| compound | space group | case | theory | result |
|---|---|---|---|---|
| CaAg$_{2}$GeS$_{4}$(100) surface | I222 | film thickness 10.2 Å | rev-vdW-DF2 | conduction band minimum below the vacuum level 4.8 eV |
| Mg$_{2}$ZrO$_{4}$ | I4$_{1}$/amd | point defect Na$_{\mathrm{Mg}}$, 1/8 substitution | HSE | computed largest gap near E$_{F}$ 5.290 eV; computed energy separation between the highest filled and lowest empty states 0.000 eV; total spin magnetic moment of the cell 1 Bohr magnetons; largest local spin magnetic moment μ$_{spin}$ 0.189 Bohr magnetons |
| LaCu$_{2}$InGe(100) surface | P4/nmm | film thickness 8.5 Å | PET-OMAD-S (machine-learned potential) | surface energy γ 1.1 J/m² |
| Ag$_{3}$MnP$_{2}$O$_{8}$ | P$\bar{1}$ | - | DD-r2SCANH | computed largest gap near E$_{F}$ 3.349 eV; computed energy separation between the highest filled and lowest empty states 3.349 eV; largest local spin magnetic moment μ$_{spin}$ 3.521 Bohr magnetons |
| La$_{2}$Pd$_{5}$Ge$_{2}$ | P4/mmm | neutral point defect Pd$_{\mathrm{La}}$ (12-fold site), simulation box of 36 atoms | rev-vdW-DF2 | electronic DOS in a window of about ±0.4 eV centered on the Fermi energy 0.538 states/eV per atom |
| Mo$_{6}$SnSe$_{8}$ Chevrel phase | - | point defect As$_{\mathrm{Sn}}$, 1/4 substitution | r²SCAN | a-axis length 9.690 Å; c 11.84 Å; average distance from the impurity site to the 8 nearest atoms 3.072 Å; volumetric strain based on volume per atom 1.486 % |
| FeCo3 | I4/mmm | neutral Fe vacancy, 32-atom cell, Co-rich | GGA-PBEsol | defect formation enthalpy ΔH$_{f}$ 2.3 eV |
| TiNiP(001) surface | Pnma | film thickness 3.4 Å | r²SCAN | E$_{vac}$ − E$_{F}$ 3.5 eV |